formula	space group	method	field gradient Vzz (Y) [×10²¹ V/m²]	field gradient's asymmetry (Y)	field gradient Vzz (Co) [×10²¹ V/m²]	field gradient's asymmetry (Co)	quadrupole coupling size (Co) [MHz]	highest NQR line (Co) [MHz]
YCo2Ge2	I4/mmm	r2SCAN meta-GGA	-2.96	0.35	2.22	0.93	22.5	4.38